Computed values

According to GGA-PBEsol, Ba3ZrPb2O9 (space group P-3m1) (remark: without LO-TO splitting) has an ω_max(Γ) of 746 cm-1.
According to GGA-PBEsol, CsCl-type LiAg (space group Pm3̄m) (uniaxial [110] strain of -2%) (remark: without LO-TO splitting) has an ω_max(Γ) of 348 cm-1.
At the GGA-PBE level, tetragonal MgPb (space group P4/mmm) (remark: without LO-TO splitting) shows an ω_max(Γ) of 144 cm-1.
At the PET-OMat-S (machine-learned potential) level, rhombohedral tin triphosphide (space group R3̄m) (uniaxial [0001] strain of +1.5%) (remark: without LO-TO splitting) shows an ω_max(Γ) of 396 cm-1.
At the GGA-PBEsol level, orthorhombic CuTlSSe (space group Pmm2) (remark: without LO-TO splitting) shows an ω_max(Γ) of 255 cm-1.
According to GGA-PBEsol, trigonal MgCd₂ZnS₄ (space group P3m1) ((0001)-plane biaxial strain: +1%) (remark: without LO-TO splitting) has an ω_max(Γ) of 368 cm-1.
At the SevenNet-0 (machine-learned potential) level, B2NP (space group P3m1) (remark: without LO-TO splitting) shows an ω_max(Γ) of 948 cm-1.
According to GGA-PBE, α-lithium aluminate (at 6 gigapascals) (remark: without LO-TO splitting) has an ω_max(Γ) of 720 cm-1.